Computed values

## gaseous B(CF3), name: (trifluoromethyl)boron
binary-encounter-Bethe (BEB) theory on G0W0 levels//ωB97X-D3(BJ) results
remark: not checked against measurements
total electron impact ionisation cross-section at 100 eV: 6.78 Å²
total electron impact ionisation cross-section at 200 eV: 6.06 Å²
total electron impact ionisation cross-section at 500 eV: 3.94 Å²
total electron impact ionisation cross-section at 1000 eV: 2.50 Å²

## gaseous SnH3(CF3), name: trihydrido(trifluoromethyl)tin
binary-encounter-Bethe (BEB) theory on G0W0 levels//ωB97X-D3(BJ) results
remark: not checked against measurements
total electron impact ionisation cross-section at 100 eV: 9.63 Å²
total electron impact ionisation cross-section at 200 eV: 8.16 Å²
total electron impact ionisation cross-section at 500 eV: 5.09 Å²
total electron impact ionisation cross-section at 1000 eV: 3.17 Å²